DFT results

[rev-vdW-DF2] atomic Zr adsorbed on Si-terminated ZrSi2(021) (axes c < a < b): minimum adsorbate–surface Zr–Si distance = 2.60 Å, nearest-neighbour distance from adsorbate Zr to surface Zr = 3.00 Å